According to PBEsol (partly with r2SCAN force constants) + T-matrix and Boltzmann transport, the point defect Fe_C in 3C-silicon carbide (No. 216) (net charge +3, 3 unpaired e⁻, Fe relaxes off-site to a V-Fe_i-like complex, 1E20 defects/cc, no scattering by free electrons or holes) (remark: the same calculation in r2SCAN missed its lab check on dopants that give free carriers; the defect's scattering is probably a little low; leaves out scattering by the defect's spin or reorientation; from a small supercell, whose images affect the defect strongly) has an avg. phonon-defect scattering rate (ΔIFC only, f = 2 THz) of 0.64 ns⁻¹, an avg. phonon-defect scattering rate (ΔIFC only, f = 3 THz) of 4.9 ns⁻¹, an avg. phonon-defect scattering rate (ΔIFC only, f = 4 THz) of 37 ns⁻¹, an avg. phonon-defect scattering rate (ΔIFC only, f = 6 THz) of 130 ns⁻¹, an avg. phonon-defect scattering rate (ΔIFC only, f = 8 THz) of 170 ns⁻¹ and an avg. phonon-defect scattering rate (ΔIFC only, f = 12 THz) of 190 ns⁻¹. According to r2SCAN with HSE06 band edges, Fe on Pb's site in Pb2ZrTiO6 (R3m) (on the 3a site with 9 O neighbours at a mean 2.77 Å) (remark: a lower state may be missing; less sure for a partly filled d or f shell; the host's gap is unsure; this method missed its lab check) has a (-/0) defect level above the top of the valence band of 2.99 eV and a (-/0) defect level below the bottom of the conduction band of 0.89 eV. At the ωB97M-V/C-PCM//B3LYP-D4 with no outer waters level, the aqueous equilibrium [Ge(OH)6]²⁻ + C6H5NO2 ⇌ [Ge(C6H4NO2)(OH)5]²⁻ + H2O (ligand, in any protonation state: picolinate) (remark: not checked against measurements, and ωB97M-V/SMD's mean absolute error on binding constants is 9.3 log units) shows a log K value for the reaction at 25 °C of 9.7. At the optB88-vdW//rev-vdW-DF2 level, cyclo[CCCH2CHCHCHCHCH] adsorbed on Al/Cu-terminated θ-CuAl2(101) (remark: the same calculation in rev-vdW-DF2 missed its lab check) shows a formation energy w.r.t. CH4(g) + H2(g) of 9.12 eV. According to r2SCAN+rVV10, interstitial Li in alpha-GeSe (Pnma) (remark: this charge state isn't settled) has a Bader charge of the Li atom in charge state +1 of 0.87 e and a Bader charge of the Li atom in charge state -1 of 0.87 e. According to r2SCAN ΔSCF, V_Zr–H_i in zirconium silicate (No. 141) (charge -3, atom: O with 1 Si at 1.59 Å and 1 Zr at 2.06 Å, 2.2 Å from the defect) (remark: such values missed their lab check) has a binding-energy shift of the O 1s photoemission peak from its position in the defect-free material of -2.00 eV, an initial-state O 1s binding-energy shift with respect to the pristine crystal of -2.03 eV and a final-state contribution to the O 1s core-level shift relative to the perfect crystal of 0.03 eV. At the r2SCAN+rVV10 level, the reaction GeH3(g) + H* → GeH4(g) (abstraction by a radical) at a surface Ge atom next to Si on H:Si(001)-2×1 (simulation box cross-sectional area: 2.36 nm2) (remark: not checked against measurements) shows an adsorption energy E_ads of the reactant (negative = exothermic) of -0.21 eV, a reaction energy with reactants and products at infinite separation of -0.53 eV, a ΔE (separated reactants → adsorbed products, before desorption) of -0.69 eV and a desorption energy of the gaseous byproduct of 0.15 eV. At the harmonic transition-state theory on rev-vdW-DF2 level, the H2O* + O* → 2 OH* step on the (111) surface of Ir, precovered with 9.7 O per nm² (slab area 1.03 × 10⁻¹⁴ cm² per cell) (remark: this method missed its lab check on clean surfaces' barriers; the layer rearranges into a higher form than its reference, and a lower one may exist; the search may have missed a lower arrangement of the layer) shows a log10 of the forward rate constant in s⁻¹ at 200 °C, per site at unit coverages of 11.6, a log10 of the forward rate constant in s⁻¹ at 300 °C, per site at unit coverages of 11.7, a log10 of the forward rate constant in s⁻¹ at 400 °C, per site at unit coverages of 11.8 and a log10 of the site-normalized backward rate constant in s⁻¹ at unit coverages, 300 °C of 11.5. At the r²SCAN level, GB diffusion of B in bcc Mo (along the Σ5(210)[001] STGB) (remark: this method missed its lab check; may depend on the cell's width) shows a ΔE_seg (reference: most stable solute site in bulk Mo, negative = segregation favored) of -3.21 eV. According to PBEsol on HSE06 geometries, the point defect Ag_C in carbon (No. 227) (charge -2, spin 1/2, about Cs symmetry, nucleus: C with 4 C at 1.54 to 1.57 Å, 4.64 Å from the atom with the most spin) has a ¹³C Fermi contact term a of 12.3 MHz, a dipolar part of the ¹³C hyperfine interaction, (A∥ − A_iso)/2 of 0.91 MHz and a N↑ − N↓ in the atom's Voronoi cell of 0.011 electrons. According to r²SCAN, Y- and W-codoped o-HfO2 (Pca2₁), Y at 6.25% and W at 3.12% of the cation sublattice (unstressed, one Hf29Y2WO64 SQS, uniform polarization inversion, SA-type oxygen displacement across the cation planes, Pbcm structure on the path) (remark: the same calculation in r2SCAN+rVV10 missed its lab check; real films switch at far lower fields) has an intrinsic coercive field from max. dE/dP along the path, forward switching of 19.0 MV/cm and a theoretical intrinsic coercivity from the steepest slope of the polarization-reversal path, backward of 19.0 MV/cm. At the r2SCAN on HSE06 geometries level, C_O–C_O in polar orthorhombic hafnia (No. 29) (charge -1, spin 1/2, on the O site with 4 Hf at a mean 2.18 Å and the O site with 4 Hf at a mean 2.18 Å, about C1 symmetry, nucleus: Hf with 5 O at 2.07 to 2.22 Å and 2 C at 2.14 to 2.18 Å, 2.18 Å from the atom with the most spin) (remark: the electron may be partly the host's own) shows a N↑ − N↓ in the atom's Voronoi cell of -0.009 electrons. According to r2SCAN on HSE06 geometries, Be_Ga–Fe_Ga in beta-gallium(III) oxide (No. 12) (charge -1, spin 5/2, on the Ga site with 4 O at a mean 1.84 Å and the Ga site with 6 O at a mean 2.00 Å, about C1 symmetry, nucleus: O with 3 Ga at 1.86 to 2.08 Å and 1 Fe at 2.07 Å, 2.07 Å from the atom with the most spin) (remark: in a test radical the isotropic part was over 25% off the all-electron value) has a ¹⁷O A_iso of -11.3 MHz and an anisotropic part b of the ¹⁷O hyperfine interaction (A∥ = a_iso + 2b) of -2.94 MHz. According to HSE06 on r2SCAN geometries, an O atom (bonded to 1 In, 1 Ga and 1 Zn; 3.40 Å from the defect) at an O vacancy (charge +2; the missing O was bonded to 2 In, 1 Ga and 1 Zn; nearest metals In at 2.3 Å, Zn at 2.5 Å, Ga at 2.8 Å, In at 2.8 Å and Ga at 3.0 Å) in non-crystalline In–Ga–Zn oxide with [In]:[Ga]:[Zn] = 1:1:2 (remark: such values missed their lab check; a learned potential made the glass) has a ¹⁷O quadrupolar coupling constant C_Q of 6.06 MHz. At the LDA level, 1L CuYP2Se6 (CuInP2S6 prototype) (undisplaced configuration, polar-phase lattice constants) (remark: not checked against measurements) shows a total energy minus that of the polar form of 40.36 meV per 10-atom cell. According to r2SCAN+rVV10, a single titanium atom on the (0001) face of magnesium has a shortest distance to an Mg atom at the most stable adsorption site of 2.89 Å, a Δz from the clean surface's topmost atom, at the most stable binding site of 2.01 Å and an absolute Hirshfeld spin moment of the adatom at its most stable site of 2.67 μ_B. At the r2SCAN+rVV10 level, hydroxylated monoclinic ZrO2(001) (7.5 bridging OH per nm²) with adsorbed NH2 (intact molecule, surface coverage 0.93 nm^-2) shows an E_def(surface) of 0.29 eV, an adsorbate preparation energy of 0.03 eV, an adsorbate-surface interaction energy E_int at the adsorbed geometry of -1.33 eV, a dispersion component of the adsorption energy from the nonlocal correlation functional of -0.16 eV, a ΔZPE of adsorption of 0.14 eV and a highest harmonic vibrational frequency of the adsorbate of 3537 cm^-1. At the r2SCAN on HSE06 geometries level, the point defect Cd_Si in beta-silicon nitride (charge 0, spin 1, about Cs symmetry, nucleus: N with 2 Si at 1.71 Å and 1 Cd at 2.13 Å, 3.22 Å from the atom with the most spin) shows a quadrupolar coupling constant CQ for nitrogen-14 of 3.28 MHz and a N↑ − N↓ in the atom's Voronoi cell of 0.537 electrons. At the r²SCAN level, an O atom (bonded to 3 In and 1 Zn; 2.45 Å from the defect) at an O vacancy with one H 2.1 Å away (charge -1; as H on metal; the missing O was bonded to 3 In and 1 Zn; the metals nearest to the vacant site are Zn at 1.7 Å, In at 1.7 Å, In at 2.1 Å, In at 2.6 Å and Zn at 3.6 Å) in non-crystalline In–Ga–Zn oxide with [In]:[Ga]:[Zn] = 2:1:2 (remark: not checked against measurements; a learned potential made the glass; it may ionize in a larger cell; metals trap two of the electrons, and in HSE06 such forms are almost never as stable as charge +1; without the cell's charged background, about 0.2 eV higher per unit of positive charge; with the core hole its sign may differ) shows an initial-state contribution to the O 1s binding energy shift from the average over O atoms in the defect-free film of -0.14 eV and an initial-state contribution to the O 1s binding energy shift, referenced to the same atom with no defect present of -0.57 eV. At the LDA level, an anatase cell of 16 TiO2 units with 1 Y and 1 V occupying Ti positions (lowest-energy configuration found, relaxed to zero stress, space group P1, parent anatase axes with a ≤ b, single domain at 0 K and constant strain) (remark: the same calculation in r2SCAN+rVV10 missed its lab check; a very soft mode makes the permittivity uncertain along one axis; the cell is polar, so this may be a frozen ferroelectric's response) shows an average static dielectric constant of 64.4, a static dielectric constant along a of 42.2, a b-axis static k value of 124 and a zero-frequency relative permittivity for E ∥ c of 27.5. According to r2SCAN+rVV10, bilayer α-In2Se3-type Al2Te3 with neither fourfold side at the interface, sliding from AbBcA BaCcB to AbBcA CbAaC stacking (stacking written from the bottom layer up, anion sites capitalized) (remark: not checked against measurements) has a shear domain wall energy (Frenkel-Kontorova model) of 0.738 eV/nm, a formation energy of a tensile domain wall within the FK model of 1.282 eV/nm and a width of a tensile domain wall in the Frenkel–Kontorova model of 7.58 nm. At the r²SCAN level, a Ga atom (bonded to 5 O; 3.60 Å from the defect) at an O vacancy (charge 0; the missing O was bonded to 3 Ga; nearest metals Ga at 1.5 Å, Ga at 1.9 Å, Ga at 2.2 Å, Ga at 3.1 Å and Zn at 3.4 Å) in amorphous oxide of Ga and Zn in the atomic ratio 2:1 (remark: such values missed their lab check; a learned potential made the glass; includes a lasting rearrangement of the glass; the sign means little, as η is near 1) shows a ⁷¹Ga quadrupolar coupling constant C_Q of 12.9 MHz and a quadrupole asymmetry parameter η of 0.93. At the r2SCAN on HSE06 geometries level, Hf on Y's site next to a vacancy of Y in cubic Y2O3 (Ia-3) (charge -1, spin 1/2, on the Y site with 6 O at a mean 2.28 Å and the Y site with 6 O at a mean 2.28 Å, about C1 symmetry, nucleus: Y with 6 O at 2.23 to 2.32 Å, 2.3 Å from the atom with the most spin) (remark: this charge is never the stable one; the isotropic part lacks core polarization) shows a ⁸⁹Y Fermi contact coupling a_iso of 6.84 MHz and an axial component b of the ⁸⁹Y hyperfine tensor (where A∥ = a + 2b) of -0.45 MHz. According to r2SCAN+rVV10//rev-vdW-DF2, the reaction MoO2Br2* → MoO2Br* + Br* on Si-terminated tetragonal MoSi2(112) precovered with 8.1 Cl per nm² (1.24 nm² cell) (remark: the same calculation in rev-vdW-DF2 missed its lab check on clean surfaces' barriers; the layer has a lower arrangement that the search missed; the barrier may be far too high, as the path may not begin at the reactant's lowest pose; the saddle has no imaginary mode on a rigid slab; the surface itself rearranges; the layer rearranges into a higher form than its reference, and a lower one may exist; may include a further rebuilding of the surface) has an ETS − E(gas-phase reactant) of 0.65 eV. According to r²SCAN, SiGe (F-43m) at a substitutional Mg doping level of 3.7×10²⁰ cm⁻³ (Ge-site dopant fraction x = 1.56%) (ordered-alloy model without spin-orbit coupling, periodic arrangement of neutral dopant atoms, undoped bulk r2SCAN cell dimensions) (remark: not checked against measurements; its carriers are neither clearly free nor bound; the valence band edge is ill-defined) has a calculated centre of gravity of the minority-spin impurity band in the band gap above the top of the valence band of 0.13 eV, a calculated bottom of the dopant-induced minority-spin band in the bandgap, referenced to the top of the valence band of -0.02 eV, a calculated top of the spin-down (minority) in-gap impurity band, referenced to the valence band top of 0.30 eV, an electron filling of the in-gap impurity band (minority spin) of 19 %, a Mg-projected weight of the in-gap impurity band (minority spin) of 4 % and a fraction of the minority-spin in-gap impurity band localized on the nearest neighbors of Mg of 27 %. According to transition-state theory with Eckart tunneling on ωB97M-V//ωB97X-D3(BJ), the vapor-phase conversion of Sn(CH3)4 and SiCl(CH3)3 into Sn(CH3)3Cl and Si(CH3)4 by exchange of ligands (remark: not checked against measurements) has a log10(k∞/cm³ molecule⁻¹ s⁻¹) at 100 °C of -42.8, a log10(k∞/cm³ molecule⁻¹ s⁻¹) at 200 °C of -36.9, a log10(k∞/cm³ molecule⁻¹ s⁻¹) at 300 °C of -33.0 and a log10(k∞/cm³ molecule⁻¹ s⁻¹) at 400 °C of -30.3. At the r²SCAN level, an In atom (bonded to 6 O; to 4 O without the defect; 3.11 Å from the defect) at interstitial H (charge -1; as a hydroxyl; nearest metals In at 2.6 Å, In at 2.6 Å, In at 2.7 Å, Ga at 3.1 Å and In at 3.1 Å) in non-crystalline In–Ga–Zn oxide with [In]:[Ga]:[Zn] = 4:1:1 (remark: not checked against measurements; a learned potential made the glass; metals trap two of the electrons, and in HSE06 such forms are almost never as stable as charge +1; includes a lasting rearrangement of the glass; without the cell's charged background, about 0.2 eV higher per unit of positive charge; with the core hole its sign may differ) shows an initial-state contribution to the In 1s binding energy shift from the average over In atoms in the defect-free film of 0.14 eV and an initial-state contribution to the In 1s binding energy shift, referenced to the same atom with no defect present of -0.11 eV. At the ωB97M-V//ωB97X-D3(BJ) level, gaseous SbCl3(PMe3) (name: trichloro(trimethylphosphine)antimony) shows an energy change of the cation on relaxation from the neutral geometry (cation consists of weakly bound fragments) of -1.07 eV. At the r2SCAN+rVV10 level, a shorted capacitor of polar (Pca21) Hf0.5Zr0.5O2 (111) between Pt(111) electrodes (6 cation planes thick, ordered alloy, fcc Pt strained to fit the film, abrupt single-domain model, polarization counted from cubic fluorite, with La in place of all the outermost cations and 1/2 O removed for each outermost cation at its top interface, polarized away from the top interface) (remark: not checked against measurements) shows an out-of-plane electric field in the film (negative when opposite to the polarization) of -6.8 MV/cm. According to HSE06+D3(BJ), a single O vacancy near where noncrystalline Al2O3 meets the (001) face of SnO (2.8 Å deep in SnO, measured from interface 2, 4-fold coordinated by Sn) (remark: one site in one model; shallow levels aren't counted) has a defect charge q stable over the whole SnO bandgap of 0.00 e. At the HSE06 level, NH2 substituting for Te in freestanding monolayer 2H-MoTe2 (remark: not checked against measurements) shows a formation energy when neutral (from N2 gas, H2 gas and solid Te) of 0.70 eV. At the r²SCAN level, an In atom (bonded to 5 O; to 6 O without the defect; 2.54 Å from the defect) at an O vacancy holding two H (charge 0; as two H on metals; the missing O was bonded to 4 In; nearest metals In at 2.1 Å, In at 2.2 Å, In at 2.5 Å, In at 2.5 Å and Ga at 3.6 Å) in amorphous In-Ga-Zn oxide (In:Ga:Zn = 3:1:2) (remark: not checked against measurements; a learned potential made the glass; with the core hole its sign may differ) shows an initial-state contribution to the In 1s binding energy shift from the average over In atoms in the defect-free film of 0.53 eV and an initial-state contribution to the In 1s binding energy shift, referenced to the same atom with no defect present of 0.52 eV.